With transition-state theory on rev-vdW-DF2//r2SCAN+rVV10, we obtain for MoO2Cl2 adsorbed on a full inhibitor layer of aniline (bound by aniline → C6H6N* + H*; 3.6 per nm²) on clean CoSi2(111) surface with Si-Co-Si trilayer termination (1.10 nm² cell, gas at 10 Pa) (remark: not checked against measurements; with estimated vibrations) a log10 of the equilibrium fractional coverage by the intact molecule, ignoring reactions (400 °C) of -9.5. Calculations on MoO2Cl2 adsorbed on a full inhibitor layer of iodoethane (bound by EtI → C2H5* + I*; 2.6 per nm²), less one molecule per cell, on bare (110) face of molybdenum (1.54 nm² cell, gas at 10 Pa) with transition-state theory on rev-vdW-DF2//r2SCAN+rVV10 (remark: not checked against measurements; its electronic state is in doubt; with estimated vibrations) yield a log10 of the equilibrium fractional coverage by the intact molecule, ignoring reactions (400 °C) of 0.0. Calculations on WCl5 adsorbed on a full inhibitor layer of bis(dimethylamino)dimethylsilane (bound by SiMe2(NMe2)2 + H* → SiC4H12N* + C2H7N; 1.8 per nm²) on a-Al2O3 slab with 7.2 surface OH per nm² (1.11 nm² cell, gas at 10 Pa) with transition-state theory on rev-vdW-DF2//r2SCAN+rVV10 (remark: not checked against measurements; it binds more strongly between the inhibitors; one patch of a glass that a learned potential made; rates may be too high at low temperature; the slab has a lower form; with estimated vibrations) yield a log10 of the equilibrium fractional coverage by the intact molecule, ignoring reactions (400 °C) of -9.0. With transition-state theory on r2SCAN+rVV10, we obtain for MoCl5 adsorbed on a full inhibitor layer of 1,3-diisopropylimidazol-2-ylidene (bound by IiPr → C9H15N2* + ½ H2; 1.7 per nm²), less one molecule per cell, on clean (100) surface of TiN (1.78 nm² cell, gas at 10 Pa) (remark: not checked against measurements; its electronic state is in doubt; with estimated vibrations) a log10 of the equilibrium fractional coverage by the intact molecule, ignoring reactions (400 °C) of 0.0. With transition-state theory on rev-vdW-DF2//r2SCAN+rVV10, we obtain for tricarbonyl(trimethylenemethane)ruthenium adsorbed on Cu(100), with half a layer of Cl in fourfold hollows (c(2×2)) (1.01 nm² cell, gas at 10 Pa) (remark: not checked against measurements) a log10 of the equilibrium fractional coverage by the intact molecule, ignoring reactions (250 °C) of -10.0. With transition-state theory on rev-vdW-DF2//r2SCAN+rVV10, we obtain for MoO2Cl2 adsorbed on a full inhibitor layer of acetic acid (bound by AcOH → C2H3O2* + ½ H2; 5.2 per nm²) on bare cubic TaN(100), distorted (1.54 nm² cell, gas at 10 Pa) (remark: not checked against measurements; the adsorbed precursor is ionized, so this holds only at about one per cell; the ideal slab's distortion is peculiar to this cell; with estimated vibrations) a log10 of the equilibrium fractional coverage by the intact molecule, ignoring reactions (400 °C) of -7.1. With transition-state theory on optB88-vdW//r2SCAN+rVV10, we obtain for tricarbonyl(trimethylenemethane)ruthenium adsorbed on a full inhibitor layer of hexafluoroacetylacetone (enol) (bound by Hhfac → C5HO2F6* + ½ H2; 2.5 per nm²) on bare (0001) face of ruthenium (1.57 nm² cell, gas at 10 Pa) (remark: not checked against measurements; with estimated vibrations) a log10 of the equilibrium fractional coverage by the intact molecule, ignoring reactions (250 °C) of -8.8. With transition-state theory on r2SCAN+rVV10, we obtain for tetrakis(dimethylamido)hafnium adsorbed on a full inhibitor layer of tris(dimethylamino)(methyl)silane (bound by SiMe(NMe2)3 → SiC5H15N2* + C2H6N*; 1.3 per nm²) on bare (110) face of tungsten (1.48 nm² cell, gas at 10 Pa) (remark: not checked against measurements; the inhibitors move aside, over an unknown barrier; with estimated vibrations) a log10 of the equilibrium fractional coverage by the intact molecule, ignoring reactions (250 °C) of -7.1. Calculations on trichloro(cyclopentadienyl)hafnium adsorbed on a full inhibitor layer of acetic acid (bound by AcOH + OH* → C2H3O2* + H2O; 6.7 per nm²), less one molecule per cell, on a-HfO2 slab with 6.7 surface OH per nm² (1.19 nm² cell, gas at 10 Pa) with transition-state theory on optB88-vdW//r2SCAN+rVV10 (remark: not checked against measurements; one patch of a glass that a learned potential made; with estimated vibrations) yield a log10 of the equilibrium fractional coverage by the intact molecule, ignoring reactions (250 °C) of -2.5. Calculations on dicarbonyl(cyclopentadienyl)cobalt adsorbed on bare (0001) face of cobalt (0.84 nm² cell, gas at 10 Pa) with transition-state theory on optB88-vdW//r2SCAN+rVV10 (remark: not checked against measurements) yield a log10 of the equilibrium fractional coverage by the intact molecule, ignoring reactions (250 °C) of 0.0. Calculations on (tert-butylimido)tris(dimethylamido)tantalum adsorbed on a full inhibitor layer of (dimethylamino)trimethylsilane (bound by SiMe3(NMe2) + H* → SiC3H9* + C2H7N; 2.8 per nm²) on a-SiO2 slab with 4.1 surface OH per nm² (1.45 nm² cell, gas at 10 Pa) with transition-state theory on rev-vdW-DF2//r2SCAN+rVV10 (remark: not checked against measurements; one patch of a glass that a learned potential made; the slab has a lower form; with estimated vibrations) yield a log10 of the equilibrium fractional coverage by the intact molecule, ignoring reactions (250 °C) of -11.1. Calculations on H2O adsorbed on a full inhibitor layer of pyridine (bound by pyridine → C5H4N* + ½ H2; 4.2 per nm²) on bare Pt(111) (1.67 nm² cell, gas at 10 Pa) with transition-state theory on r2SCAN+rVV10 (remark: this method missed its lab check on layers' densities and losses) yield a log10 of the equilibrium fractional coverage by the intact molecule, ignoring reactions (250 °C) of -7.8. Calculations on H2 adsorbed on Si(100)-(2×1), with one H on each dimer atom, carrying the product of Ru(PhEt)(Et-chd) → Ru(PhEt)* + Et-chd (1.18 nm² cell, gas at 10 Pa) with transition-state theory on optB88-vdW//r2SCAN+rVV10 (remark: not checked against measurements; the precursor's own reaction is doubtful) yield a log10 of the equilibrium fractional coverage by the intact molecule, ignoring reactions (250 °C) of -7.1. Calculations on tetrakis(dimethylamido)hafnium adsorbed on a full inhibitor layer of aniline (bound by aniline + OH* → C6H6N* + H2O; 3.3 per nm²), less one molecule per cell, on hydroxylated hexagonal La2O3(0001) (10.0 OH/nm²) (1.20 nm² cell, gas at 10 Pa) with transition-state theory on optB88-vdW//r2SCAN+rVV10 (remark: not checked against measurements; the slab has a lower form; the surface has many forms, and lower ones may exist; with estimated vibrations) yield a log10 of the equilibrium fractional coverage by the intact molecule, ignoring reactions (250 °C) of -5.0. With transition-state theory on ωB97M-V//r2SCAN+rVV10, we obtain for H2O adsorbed on a full inhibitor layer of butyltrihydroxysilane (bound by Si(nBu)(OH)3 + NH2* → SiC4H11O3* + NH3; 3.4 per nm²) on amorphous Si3N4 surface with 4.3 NH2 nm⁻² and 4.3 NH nm⁻² (1.16 nm² cell, gas at 10 Pa) (remark: r2SCAN+rVV10 missed its lab check on layers' densities and losses; one patch of a glass that a learned potential made; the slab has a lower form) a log10 of the equilibrium fractional coverage by the intact molecule, ignoring reactions (250 °C) of -8.2. With transition-state theory on HSE06-D3(BJ)//r2SCAN+rVV10, we obtain for methoxo(methyl)bis(methylcyclopentadienyl)hafnium adsorbed on OH/4H-SiC(0001) (one OH on every first-layer Si) (0.98 nm² cell, gas at 10 Pa) (remark: not checked against measurements; on the hexagonally stacked one of this polytype's two terraces) a log10 of the equilibrium fractional coverage by the intact molecule, ignoring reactions (250 °C) of -7.3.